DFT results

According to r2SCAN on r2SCAN+rVV10 geometries, the reaction Se-Se + H2 → Se-H + H-Se of one molecule with one Se-Se bond in amorphous GeSe2 (at one 2.35 Å bond picked as typical, with the attacked Se bonded to 1 Se and 1 Ge, and the leaving Se to 1 Se and 1 Ge at an angle of 94° to the bond) (remark: barely checked against measurements; a learned potential made the glass; other bonds change too; probably about 0.2 eV too low, to judge by coupled cluster on molecules) has a ΔE‡ (relative to the separated gas molecule and glass) of 1.69 eV and a transition-state energy above the molecule's lowest state beside the bond of 1.73 eV.
At the ωB97M-V/SMD//B3LYP-D4 level, the second transition state in the aqueous cleavage of the Si-O bond of SiF3-OH by H3PO4 (3 further explicit waters, etchant at 1 mol/L, associative path; at this point: H transfer) shows a Si-O Wiberg bond order (bond to the leaving group) of 0.52, a partial charge on the central Si from IAO population analysis of 2.04 e and a leaving-oxygen IAO charge of -0.79 e.
According to DFT-LDA, zinc blende AlN with Li on 8.33% of the cation sites and Ta on 8.33% of the cation sites (stress-free, one quasi-random Al40Li4Ta4N48 cell) (remark: not checked against measurements) has a unit-cell edge length a of 4.391 angstrom.
At the rev-vdW-DF2 level, the reaction RuCl2(CO)3* → RuCl2(CO)2* + CO* on Ru/Si-terminated CsCl-type RuSi(110) precovered with 14.4 Si per nm² (surface cell area 0.97 nm²) (remark: this method missed its lab check on clean surfaces' barriers; the barrier may be too high, as the path starts above the reactants' lowest state; only an estimate, as no saddle converged) shows an apparent activation barrier, referenced to the gas-phase reactant of -1.39 eV and a transition-state destabilisation relative to the clean surface, both energies referenced to the gas (positive = less stable) of 1.26 eV.
At the PBEsol on HSE06 geometries level, a Fe substitutional on Al in wurtzite AlN (charge +1, spin 2, about C3v symmetry, nucleus: Al with 4 N at 1.87 to 1.90 Å, 3.14 Å from the atom with the most spin, mean of 6 alike) shows a spin density integrated over the atom's Voronoi cell of 0.017 electrons.
At the r2SCAN+rVV10 level, the etch step (*Si)2SiI2 → the surface without it + SiI2(g) (SiI2 leaving; once the site has reacted with 1 HI) on slab of Si(111) whose top-layer atoms are each capped with one H (1.15 nm² surface cell) shows a change in outward dipole moment per cell after the reaction step and removal of any gaseous product, relative to the surface before the step of 0.17 e Å.
At the optB88-vdW on rev-vdW-DF2 geometries level, an ordered monolayer of the phosphonic acid C2H7O3P (R-PO(OH)2 → RPO3H* + ½ H2, R = ethyl) on Ag(111) (clean surface) (3.97 molecules/nm², 2 per cell) (remark: this kind of calculation missed its lab check; such changes were mostly too negative; noisy by about 0.05 eV) shows a coating-induced work function change of -0.62 eV.
According to LC-ωPBE-D3(BJ)/SMD//B3LYP-D4, the aqueous cleavage of the Ti-O bond of Ti(OSiH3)2(OH)-OSiH3 (a cluster model of a silicate of Ti) by acid hydrolysis with H3O⁺ (3 additional explicit water molecules, 1 M etchant, hydrolysis) (remark: this method missed its lab check; the change with temperature is unreliable; the metal has fewer neighbors than in many solids, so may react far more easily than its film; the metal may hold too few waters; ωB97M-V's barriers on metals are below measured ones; forms with a further bridge, which can be much lower, were left out) has a log10 of the reaction rate per bond in 1/s from the Eyring equation at 80 °C with 1 M etchant of 3.0 and a log10 of the reaction rate per bond in 1/s from the Eyring equation at 160 °C with 1 M etchant of 2.7.